Computed values

* orthorhombic ordered Ba₀.₅Sr₀.₅Ag [Amm2]: r²SCAN mean Bader charge (Ba) 1.12 e, mean Bader charge (Sr) 1.27 e, mean Bader charge (Ag) -1.19 e
* trigonal LaHfNi₂Si₂ [P3̄m1]: r²SCAN mean Bader charge (La) 1.49 e, mean Bader charge (Hf) 1.65 e, mean Bader charge (Ni) -0.77 e, mean Bader charge (Si) -0.80 e
* CaAu3 [Pmmn]: r²SCAN mean Bader charge (Ca) 1.42 e, mean Bader charge (Au) -0.47 e
* rhombohedral CaHfO₃ [R3̄c]: r²SCAN mean Bader charge (Ca) 1.61 e, mean Bader charge (Hf) 2.69 e, mean Bader charge (O) -1.43 e
* monoclinic Na₄Co₃PaO₈ [C2/m]: r2SCAN+U mean Bader charge (Na) 0.86 e, mean Bader charge (Co) 1.45 e, mean Bader charge (Pa) 2.81 e, mean Bader charge (O) -1.33 e
* monoclinic RbTl₂PaTe₄ [P2/m]: r2SCAN+rVV10 mean Bader charge (Rb) 0.75 e, mean Bader charge (Tl) 0.49 e, mean Bader charge (Pa) 1.88 e, mean Bader charge (Te) -0.90 e
* tetragonal V₂CoNi [P4/mmm]: r²SCAN mean Bader charge (V) 0.81 e, mean Bader charge (Co) -0.73 e, mean Bader charge (Ni) -0.90 e
* tetragonal NiRh₃Pt₄ [I4/mmm]: r²SCAN mean Bader charge (Ni) 0.47 e, mean Bader charge (Rh) 0.17 e, mean Bader charge (Pt) -0.25 e
* PdPtZn4 [C2/m]: r²SCAN mean Bader charge (Pd) -0.55 e, mean Bader charge (Pt) -0.99 e, mean Bader charge (Zn) 0.38 e
* monoclinic RbHgAsSe₃ [P2₁/m]: r2SCAN+rVV10 mean Bader charge (Rb) 0.81 e, mean Bader charge (Hg) 0.36 e, mean Bader charge (As) 0.65 e, mean Bader charge (Se) -0.61 e
* rhombohedral In₂Mo₁₅Se₁₉ [R3̄c]: r²SCAN mean Bader charge (In) 0.75 e, mean Bader charge (Mo) 0.82 e, mean Bader charge (Se) -0.73 e
* tetragonal Ca₂RhPt₃Ga₄ [P4̄m2]: r²SCAN mean Bader charge (Ca) 1.47 e, mean Bader charge (Rh) -0.67 e, mean Bader charge (Pt) -1.38 e, mean Bader charge (Ga) 0.47 e
* rhombohedral Mg₂PtZn₃ [R3̄m]: r²SCAN mean Bader charge (Mg) 1.58 e, mean Bader charge (Pt) -2.11 e, mean Bader charge (Zn) -0.35 e
* hexagonal Mg₃Pd₅Ag [P6₃/mcm]: r²SCAN mean Bader charge (Mg) 1.59 e, mean Bader charge (Pd) -0.91 e, mean Bader charge (Ag) -0.25 e
* cubic Cu₇Zn [Fm3̄m]: r²SCAN mean Bader charge (Cu) -0.03 e, mean Bader charge (Zn) 0.23 e
* tetragonal Y₅Co₂Bi [I4/mcm]: r²SCAN mean Bader charge (Y) 1.27 e, mean Bader charge (Co) -2.15 e, mean Bader charge (Bi) -2.05 e
* antiperovskite Gd₃AlC: r²SCAN mean Bader charge (Gd) 1.39 e, mean Bader charge (Al) -2.02 e, mean Bader charge (C) -2.14 e
* tetragonal V₄SiSb₂ [I4/mcm]: r²SCAN mean Bader charge (V) 0.80 e, mean Bader charge (Si) -1.24 e, mean Bader charge (Sb) -0.97 e
* cubic Rb₂Se: r2SCAN+rVV10 mean Bader charge (Rb) 0.76 e, mean Bader charge (Se) -1.52 e
* tetragonal Ca₂Pd₂Cu₄P₅ [I4/mmm]: r²SCAN mean Bader charge (Ca) 1.41 e, mean Bader charge (Pd) -0.23 e, mean Bader charge (Cu) 0.25 e, mean Bader charge (P) -0.67 e
* Tl2ScF5 [C2/c]: r²SCAN mean Bader charge (Tl) 0.88 e, mean Bader charge (Sc) 2.24 e, mean Bader charge (F) -0.80 e
* monoclinic Sr₅InSe₆ [C2/m]: r2SCAN+rVV10 mean Bader charge (Sr) 1.50 e, mean Bader charge (In) 0.91 e, mean Bader charge (Se) -1.40 e
* orthorhombic Ba₃Ni [Cmcm]: r2SCAN+rVV10 mean Bader charge (Ba) 0.58 e, mean Bader charge (Ni) -1.70 e
* Ba2Ni5Zn12 [R-3m]: r²SCAN mean Bader charge (Ba) 1.09 e, mean Bader charge (Ni) -0.31 e, mean Bader charge (Zn) -0.05 e
* Ba3Ag2Ga4 [C2/m]: r²SCAN mean Bader charge (Ba) 1.16 e, mean Bader charge (Ag) -0.68 e, mean Bader charge (Ga) -0.53 e
* orthorhombic LiNd₄AgO₈ [Cmmm]: r²SCAN mean Bader charge (Li) 0.90 e, mean Bader charge (Ag) 1.02 e, mean Bader charge (Nd) 2.18 e, mean Bader charge (O) -1.33 e
* triclinic NaMg₂(SO₃)₂(OH)·H₂O [P1̄]: r2SCAN+rVV10 mean Bader charge (Na) 0.90 e, mean Bader charge (Mg) 1.77 e, mean Bader charge (H) 0.62 e, mean Bader charge (S) 2.62 e, mean Bader charge (O) -1.44 e
* MgMnPt4Al2 [R-3m]: r²SCAN mean Bader charge (Mg) 1.64 e, mean Bader charge (Mn) 1.03 e, mean Bader charge (Pt) -1.71 e, mean Bader charge (Al) 2.08 e
* orthorhombic Sr₂CaAg [Cmcm]: r²SCAN mean Bader charge (Sr) 1.02 e, mean Bader charge (Ca) 0.35 e, mean Bader charge (Ag) -2.39 e
* Hf6Sn2As [P-62m]: r²SCAN mean Bader charge (Hf) 0.93 e, mean Bader charge (Sn) -1.75 e, mean Bader charge (As) -2.05 e
* Tl3USe3 [P21/m]: r2SCAN+rVV10 mean Bader charge (Tl) 0.45 e, mean Bader charge (U) 1.83 e, mean Bader charge (Se) -1.06 e
* monoclinic ordered PbBr₁.₅Cl₀.₅ [C2/m]: r2SCAN+rVV10 mean Bader charge (Pb) 1.25 e, mean Bader charge (Br) -0.60 e, mean Bader charge (Cl) -0.70 e